Simulation summary

## Ca$_{3}$RhSn$_{3}$ (C2/m), (001) face, 14.2 Å thin film
HSE06 results
E$_{vac}$ − E$_{F}$: 3.71 eV

## TiAl2 (P63/mmc), (10-10) surface, 13.2 Å film
HSE06 results
E$_{vac}$ − E$_{F}$: 4.06 eV

## Mg$_{4}$GaSn, (101)-oriented film, slab thickness ca. 11 Å, Miller indices {111} referred to the underlying cubic lattice
PBEsol results
E$_{vac}$ − E$_{F}$: 3.70 eV

## Ta$_{2}$W$_{3}$Mo$_{2}$ (R$\bar{3}$m), (0001) face, 12.9 Å thin film
r²SCAN results
E$_{vac}$ − E$_{F}$: 4.06 eV

## ScPt$_{4}$Al$_{3}$ (R$\bar{3}$m), (11$\bar{2}$0) face, 6.4 Å thin film
PBEsol results
E$_{vac}$ − E$_{F}$: 4.54 eV

## Ca$_{2}$Cu$_{3}$Zn (P6$_{3}$/mmc), (10$\bar{1}$0) face, 4.6 Å thin film
r²SCAN results
E$_{vac}$ − E$_{F}$: 2.57 eV

## Sc$_{4}$Rh$_{2}$CuZn (R$\bar{3}$m), (10$\bar{1}$0) face, 5.3 Å thin film
r2SCAN+rVV10 results
E$_{vac}$ − E$_{F}$: 3.48 eV

## Ca4In2O (I41/amd), (001) surface, 20.5 Å film
PBEsol results
E$_{vac}$ − E$_{F}$: 3.28 eV

## Hf6GaSb2 (P-62m), (10-10) surface, 13.0 Å film
HSE06 results
E$_{vac}$ − E$_{F}$: 3.79 eV

## Zr2NbCN2 (I4/mmm), (001) surface, 13.7 Å film
r²SCAN results
E$_{vac}$ − E$_{F}$: 2.29 eV

## Cu2SiTe3 (Cc), (010) surface, 18.7 Å film
WC results
remark: doubtful
E$_{vac}$ − E$_{F}$: 4.81 eV

## Sc$_{4}$BBrCl$_{4}$ (C2/m), (010) face, 7.1 Å thin film
r²SCAN results
E$_{vac}$ − E$_{F}$: 2.71 eV